crystal & space group & functional & remark & largest spin moment on one atom [μB] \\
\hline
Cs4Fe4TeI15 & P1 & DFT (r2SCAN) & not the ground state & 3.689 \\
VO$_2$ & P$\bar{1}$, No. 2 & hybrid DFT (HSE06) & - & 1.552 \\